| crystal | symmetry | case | theory | remark | result | experiment |
|---|---|---|---|---|---|---|
| orthorhombic Sn2SiGeO8 | Pmmm, no. 47 | - | PBEsol+D3(BJ) | doubtful: the cell and its end members may not have kept one structure | formation energy referenced to the Pmmm phases of SnGeO4 and SnSiO4 -2.088 meV atom⁻¹ | - |
| Hf3VN4 | Cmmm | - | DFT (PBEsol) | - | cell parameter a 6.215 angstrom; lattice parameter b 8.840 angstrom; unit cell dimension c 3.147 angstrom | - |
| monoclinic Ge7C | C2/m, no. 12 | neutral germanium vacancy (V_Ge) (site 1 of 5), 32 atoms/cell | DFT (PBEsol) | - | electronic DOS in a window of about ±0.4 eV centered on the Fermi energy 0.180 states/eV per atom | - |
| rhombohedral RbCsH2 | R-3m, no. 166 | (11-20) facet, 4.4 Å slab | WC | - | conduction band minimum below the vacuum level 0.78 eV | - |
| RhCo | P-6m2 | - | DFT (PBE) | - | V/N 12.9 Å³/atom | - |
| W2Se3S | Cm | - | HSE06@PBE | - | computed electronic band gap 1.26 eV | - |
| tetragonal Al2CuPt | P4mm, no. 99 | platinum-site nickel (Ni_Pt), 1/8 substitution | BLYP | doubtful: it includes the strain energy of another functional's geometry | substitutional energy 0.58 eV | - |
| Al | - | (111) facet, 14.0 Å slab | WC | - | vacuum work function 4.07 eV | work function 4.24 eV ((111) face, clean surface) |